DFT results

* LaNiSi2 [Cmcm, No. 63]: r2SCAN clean-limit London penetration depth (r2SCAN, with any spin-orbit correction) 54 nm, ξ_clean (r²SCAN, incl. spin-orbit coupling correction, if any) 1148 nm, electron–phonon coupling constant times mean square phonon energy (r2SCAN, including any spin–orbit correction) 274 meV², ω_log (r2SCAN, with any SOC correction) 21.6 meV
* MgBe2Te3 [Cmc21], temperature: 300: r2SCAN κ_L along the highest-κ direction at room temperature (r2SCAN, BTE) 18.33 W/(m·K), isotopically pure average lattice thermal conductivity at room temperature (r2SCAN, BTE) 20.22 W/(m·K), four-phonon scattering fraction for heat-carrying modes at room temperature from the Boltzmann transport equation with r2SCAN 11.9 %, phonon mean-free-path at a normalised accumulated thermal conductivity of 0.5 at room temperature (Peierls–Boltzmann equation, r²SCAN) 123.9 nm, lattice thermal conductivity κ_a at room temperature from r2SCAN BTE calculations 15.33 W/(m·K), b-axis lattice thermal conductivity at room temperature from the Boltzmann transport equation with r2SCAN 17.13 W/(m·K)
* ZnB2C8N8 (zinc tetracyanoborate) [P-3m1, No. 164]: MPB, on r2SCAN+rVV10 with the gap of HSE06 shortest anomalous-dispersion wavelength λ_min of a waveguide 737 nm
* AlCu4 [P2_13, No. 198]: r2SCAN net magnetic moment μ 0.00 Bohr magnetons per atom
* RbLi2P [Pmmn]: r2SCAN+rVV10 formation enthalpy -0.65 eV/atom
* Ba4O10Ti3 [Fmm2, No. 42]: r2SCAN clamped-ion permittivity ε_∞ computed with the r2SCAN functional 4.99
* MnNi5 [Cmmm, No. 65]: phonons alone in PBEsol, with the spins held in order, at 300 K electron MFP for e-ph scattering ℓ_e-ph(300 K) 22.2 nm, ρ_ph(300 K) 6.20 μΩ-cm
* AcGa2Ir3 [P6/mmm, No. 191]: r2SCAN formation enthalpy -0.73 eV/atom
* HgGaSbTe [R3m]: HSE06 theoretical direct gap E_g^dir 0.23 eV, theoretical band gap in the presence of spin-orbit coupling 0.00 eV
* Cu2BeGeS4 [I-4]: TASK theoretical bandgap energy 1.56 eV
* CoHf4 [Cmcm, No. 63]: Meep, on r2SCAN extinction ratio of the wire-grid polariser at a wavelength of 193 nm 18.2 dB, wire-grid polarizer transmittance at 193 nm 29 %
* BaCaTe4 [P4/nbm, No. 125]: HSE06 ion-clamped dielectric constant 7.96, lowest optical phonon frequency at Γ 35 cm^-1, highest zone-centre phonon wavenumber with the longitudinal-optical (LO) correction 203 cm^-1
* Fe3Si2Zr (20-21) surface [P6/mmm, No. 191]: r2SCAN work function φ 4.16 eV
* triclinic bismuth tantalate: a fit to the RPA's screening (on r2SCAN's bands) range-separation parameter 1.35 Å⁻¹
* C6Ti5Zr [C2/m, No. 12]: r2SCAN shear elastic modulus 183 GPa, Young's modulus E 442 GPa
* Ca2NbO4 [Pbam]: r2SCAN shear elastic modulus 62 GPa, Young's modulus E 160 GPa
* Ba3B2N4 (barium nitridoborate) [P2_12_12_1, No. 19]: AMSET (on r2SCAN's bands) electron mobility in the photodiode 5.9 cm² V⁻¹ s⁻¹, photodiode hole mobility μ_h 0.6 cm² V⁻¹ s⁻¹
* Os2Ta [I4_1/amd, No. 141]: r2SCAN volume per atom 15.3 Å3/atom
* Ca9O2Sn3 [P-3m1, No. 164]: AMSET without the carriers' screening of phonons (r2SCAN's bands fitted to HSE06's, with spin-orbit coupling) Fröhlich scattering fraction for holes in the impurity-free crystal at 600 K 94 %, p-type power factor anisotropy at 600 K (AMSET, best-axis peak over worst-axis value at the same doping) 1.3, AMSET best-axis power factor S²σ at optimal hole doping at 600 K 12.5 μW/(cm K²), AMSET electrical conductivity at 600 K for a hole concentration of 10¹⁹ cm⁻³ 13 S/cm, μ_h (p = 10¹⁹ cm⁻³, 600 K, AMSET) 8 cm² V⁻¹ s⁻¹
* thortveitite-type indium disilicate: Boltzmann equation in r2SCAN r2SCAN BTE coherent share of κ_lat at room temperature 3.00 %, ratio of largest to smallest principal lattice thermal conductivity at room temperature from the phonon Boltzmann equation at the r²SCAN level 1.39, r2SCAN BTE phonon thermal conductivity κ_ph in the direction of poorest heat conduction at room temperature 7.82 W/(m·K), mean relative spectral width of the phonon modes at room temperature from Boltzmann transport theory at the r²SCAN level 1.60 %, isotropic average of the lattice thermal conductivity at room temperature at the r2SCAN level 9.3 W/(m·K)
* cubic Laves phase lanthanum dialuminide [Fd-3m, No. 227]: fully quasi-harmonic phonons in HSE06 (with r2SCAN's k-mesh correction) α_V/3 (300 K, full QHA, HSE06) 12.2 10⁻⁶/K
* Zn2GeS4 [I-42m]: r2SCAN+rVV10 mass density 3.78 g/cm^3, formation energy with respect to competing phases 2 meV/atom, cohesion energy 3.54 eV/atom
* BiCaLi [Pnma, No. 62]: optB86b-vdW volume per atom 25.5 Å3/atom
* Cu2NiO4Sn [P2/m, No. 10]: Meep, on r2SCAN with the gap of HSE06 extinction ratio of the wire-grid polariser at a wavelength of 248 nm 40.6 dB, wire-grid polarizer transmittance at 248 nm 43 %